Computed values

Formula, Space group, Theory, Remark, Formation energy [eV/atom]
tantalum niobium nitride (Ta5NbN10), Amm2, HSE06, -, -1.1
arsenopyrite-type FeAsTe, -, LDA, doubtful: it includes the strain energy of another functional's geometry, -0.4
Zr2SnS6, C2/m, LDA, -, -1.3
In5SnSb3Te, P1, r2SCAN, -, -0.2
InAlO3, C2/m, LDA, doubtful: it includes the strain energy of another functional's geometry, -2.6
silver lead bromide (AgPb2Br5), C2/c, r2SCAN, -, -1.0
Ag2HgGeSSe3, Cm, PET-OMAD-S (machine-learned potential), -, -0.2
Ta2NbC2Si, I4mm, vdW-DF3-opt2, -, -0.4
Zr3Mo, P4/nmm, HSE06, -, 0.1
In3Ga5P2As6, R3m, HSE06, -, -0.4
La6SbAs3Se2, C2, PBEsol, -, -1.7
Ag2Au intermetallic, Immm, rSCAN, -, -0.1
InAlGa2Sb3As, Pm, PET-OMat-S (machine-learned potential), -, -0.1
HfMoGa intermetallic, Imma, PET-MAD-S 1.6 (machine-learned potential), -, -0.4
AuAlSe2O8, C2/m, r2SCAN, -, -1.1
SrGaB2S3O3, P1, LDA, -, -1.8